Simulation summary

Calculations on Y2NiRh in P4/mmm, No. 123 with r2SCAN yield a volume-specific absorption cross-section σ_abs/V of a small sphere in H₂O (400–700 nm) of 22 μm²/μm³ and a volume-specific absorption cross-section σ_abs/V of a small sphere in H₂O (700–1350 nm) of 6.6 μm²/μm³.
With r2SCAN, we obtain for AgAu4Zn2 in I4/mmm, No. 139 a density of states at the Fermi energy including spin-orbit interaction of 0.30 per eV per atom.
Calculations on Sr2InBi4 in P-4m2, No. 115 with r²SCAN+rVV10 yield a bismuth 6p band centre (filled states only, Fermi level at zero) of -1.80 eV.
Calculations on HgCo(SeCN)4 in I-4, No. 82 with r2SCAN yield an average volume of mercury atoms by Bader partitioning of 25.8 Å3, an average volume of cobalt atoms by Bader partitioning of 11.7 Å3, an average volume of carbon atoms by Bader partitioning of 12.0 Å3, an average volume of nitrogen atoms by Bader partitioning of 20.7 Å3 and an average volume of selenium atoms by Bader partitioning of 34.7 Å3.
With r2SCAN, we obtain for MgCu2Zn6 in Immm an orbital-resolved DOS at E_F for Cu 3d (eV⁻¹ per Cu atom) of 0.072 and an orbital-resolved DOS at E_F for Zn 3d (eV⁻¹ per Zn atom) of 0.005.
Calculations on KYMo2O8 in Pbcn, No. 60 with r2SCAN yield a Mo–O nearest-neighbor distance of 1.72 angstrom, an Y–O nearest-neighbor distance of 2.29 angstrom and a K–O nearest-neighbor distance of 2.71 angstrom.
Calculations on Ti2NiPt in Pmmn, No. 59 with r2SCAN yield a CIELAB lightness of 77, an a* (CIELAB colour) of 3, a color parameter b* of 0.00 and a CIELAB chroma of 3.
With r²SCAN+U, we obtain for Li2MnCl5 in Cm an electron band mass of 1.60 m0.
With r2SCAN, we obtain for YMg2Pd3 in P4/mmm, No. 123 an EFG V_zz (Y) of -3.32 ×10²¹ V/m², an electric field gradient asymmetry η at the yttrium nucleus of 0.00, an EFG V_zz (Mg) of 0.15 ×10²¹ V/m², an electric field gradient asymmetry η at the magnesium nucleus of 0.00, a magnitude of C_Q(Mg) of 0.706 MHz and a highest nuclear quadrupole resonance frequency of magnesium of 0.212 MHz.
Calculations on LaPdSn4 in Cmcm with r2SCAN yield a real part ε_1 of the complex permittivity for 633 nm light of -7.7 and an imaginary permittivity ε″ at 633 nm of 28.
With r2SCAN, we obtain for HfZrAs2S2 in Imm2, No. 44 an EFG V_zz (Hf) of 8.20 ×10²¹ V/m², an electric field gradient asymmetry η at the hafnium nucleus of 0.63, a magnitude of C_Q(Hf) of 669 MHz, a highest nuclear quadrupole resonance frequency of hafnium of 137 MHz, an EFG V_zz (Zr) of 2.84 ×10²¹ V/m² and an electric field gradient asymmetry η at the zirconium nucleus of 0.76.
With r2SCAN, we obtain for CuGaMo2O8 in C2/c, No. 15 a magnitude of C_Q(Ga) of 10.3 MHz, a highest nuclear quadrupole resonance frequency of gallium of 5.52 MHz, an EFG V_zz (Mo) of 8.38 ×10²¹ V/m², an electric field gradient asymmetry η at the molybdenum nucleus of 0.69, a magnitude of C_Q(Mo) of 4.46 MHz and a highest nuclear quadrupole resonance frequency of molybdenum of 1.24 MHz.
With r2SCAN, we obtain for Ba2CoAuN in P4/mmm, No. 123 (remark: metallic, and in good metals electrons carry most of the heat) a B/G of 2.08, a longitudinal acoustic velocity of 3.62 km s⁻¹, a transverse elastic wave velocity v_t of 1.96 km s⁻¹, a mean sound velocity v_m of 2.19 km s⁻¹, a T_D of 226 K and a glass limit of κ_lat of 0.51 W m-1 K-1.
With r²SCAN+rVV10, we obtain for CaIBr in P21/m, No. 11 a m_e* (18° from [100]) of 0.60 m0, an electron effective mass m_e* along the b direction of 0.80 m0 and a conduction-band effective mass at 18° from the normal to the (001) plane of 1.2 m0.
With r2SCAN, we obtain for Cu5Au6Zn in Immm, No. 71 a density of states at the Fermi energy including spin-orbit interaction of 0.29 per eV per atom.
Calculations on Ni2Ga in C2/m with r2SCAN yield a mean atomic volume of 11.4 Å³ per atom.